r2SCAN+rVV10 gives Ce2Sm2C2I2Br3 (No. 12) a sizes of spin moments without the 4f moments of Sm (with spin-orbit coupling, Ce) of 0.96 μB and a net spin moment without the 4f moments of Sm (with spin-orbit coupling) of 2.19 μB per formula unit.